At the GGA-PBEsol level, a neutral vacancy on the Sn sublattice (site 1 of 3) in Ba2MnPt3Sn4 in P-4m2 (relative to the pure elements, supercell of 30 atoms) shows a ΔE_f of 2.3 eV.
According to HSE12s, Pb substituting for Ag (11-fold site) in La2Ag3Cu2 in C2/m (1 in 12) has a mean density of states in a window of roughly ±0.4 eV centred on E_F of 0.506 states/eV per atom.
At the GGA-PBEsol level, Cd2HgSe2Te in Imm2 shows a bulk modulus B_0 of 48 GPa.
According to GGA-PBEsol, Fe2Pt5Ni3 in P4/mmm (remark: without LO-TO splitting) has a highest-frequency Γ mode without LO–TO splitting of 262 cm-1.
At the r²SCAN level, WTiO4(100) in P2_12_12 (11.6 Å slab) shows a mean density of states in a window of roughly ±0.2 eV centred on E_F of 0.390 states/eV per atom.
According to DFT-LDA, K2LiAlP2 in Ibam has an average electron effective mass of 0.52 m₀.
According to GGA-PBEsol, a neutral Te-on-S antisite (site 1 of 2) in a sheet of In4S2Se3Te (20-site supercell) has a theoretical widest DOS gap near the Fermi level E_F of 0.208 eV and a theoretical ε(lowest unoccupied) − ε(highest occupied) of 0.208 eV.
At the MS-PBEl level, a neutral Li interstitial in ScIn2CrS6 in R3 (40-atom cell, from the pure elements) (remark: doubtful: it includes the strain energy of another functional's geometry) shows a ΔE_f of -0.9 eV.
According to TM, a neutral P vacancy in Ca2Cu2PAs in P-6m2 (24-atom cell, from the pure elements) (remark: doubtful: the cell isn't fully relaxed) has a ΔE_f of 3.9 eV.
According to rVV10, a neutral Li interstitial defect in Nb2W2STe7 in P3m1 (relative to the pure elements, supercell of 36 atoms) has a ΔE_f of -1.2 eV.
At the GGA-PBEsol level, a neutral vacancy on the Sb sublattice in GaB4P4Sb in I-4 (40-site supercell) (remark: doubtful: the moment doesn't fit the electron count, so bands are partly filled on this k-mesh) shows a theoretical widest DOS gap near the Fermi level E_F of 0.266 eV and a theoretical ε(lowest unoccupied) − ε(highest occupied) of 0.000 eV.
According to r²SCAN, Ag at the W position in monoclinic tungsten diphosphide (6.25% Ag-doped) has a length of lattice vector a of 8.521 angstrom, a b-axis lattice constant of 3.212 angstrom, a unit-cell edge length c of 7.484 angstrom, a mean distance between the dopant and its 11 nearest neighbours of 2.799 angstrom and a volume change per atom of 1.207 %.
At the r2SCAN+rVV10 level, the (11-20) surface of Pb4SnSeTe4 in R-3m (4.5 Å film) shows a surface energy γ of 0.3 J m-2.
At the DFT-LDA level, Hf3Nb2Mo3C4 in P3m1 (remark: doubtful: it includes the strain energy of another functional's geometry) shows an enthalpy of formation of -0.2 eV atom⁻¹.
At the HSE12s level, a sheet of Te2As2S in R-3m (2 layers) shows a theoretical minimum direct energy gap of 1.284 eV.
At the HSEsol level, MgPb6S7(001) in C2/m (9.1 Å slab) shows a CBM depth below vacuum of 3.2 eV.
According to DFT-LDA, SrIn2SnO6(11-20) in R-3 (11.1 Å slab) has a CBM depth below vacuum of 5.0 eV.
At the r²SCAN level, Sn6CuAg5 in R-3 shows an enthalpy of formation of 0.1 eV atom⁻¹.
At the r2SCAN+rVV10 level, Bi at the Mg position in MgO2 (magnesium peroxide) in Pa-3 (1 in every 16 substituted) shows a total spin magnetic moment of the cell of 1 μ_B and a maximum site-projected spin moment of 0.414 μ_B.
According to r2SCAN+D3(BJ)-ATM, CaY2ZrAs4 in P2/m has a mean density of states in a window of roughly ±0.4 eV centred on E_F of 0.138 states/eV per atom.
At the r²SCAN level, Ti4GeC2Bi(11-20) in P-6m2 (6.3 Å slab) shows an E_vac − E_F of 3.6 eV.
According to HSE, Hf at the Zr position in SrZrTeO6 in P312 (1 in every 6 substituted) has a theoretical widest DOS gap near the Fermi level E_F of 4.529 eV and a theoretical ε(lowest unoccupied) − ε(highest occupied) of 4.529 eV.
At the WC level, Au2Ag(100) in Cmcm (8.2 Å slab) shows an E_vac − E_F of 4.7 eV.
According to r2SCAN+rVV10, a neutral Ru vacancy (next to 1 Ag, 9 Al and 4 Ru) in Ru2NiAgAl6 in Amm2 (30-atom cell, from the pure elements) has a ΔE_f of 2.1 eV.